At the r2SCAN molecular dynamics level, the recoil ejection of OSiCl3 from the surface of α-quartz SiO2(0001) with 9.7 geminal silanols per nm², then OH replaced by Cl at 9.7 per nm² (single trajectory, recoil energy 21.11 eV, whole OSiCl3 group kicked along the outward surface normal, 1 O–Si bond to the surface, group's O atom 2.95 Å below the topmost atom, 1.44 nm² cell, 0 K) shows a vertical displacement of OSiCl3 at 100.59 fs of 3.51 angstrom, a vertical displacement of OSiCl3 at 122.88 fs of 4.01 angstrom and a vertical displacement of OSiCl3 at 145.61 fs of 4.51 angstrom.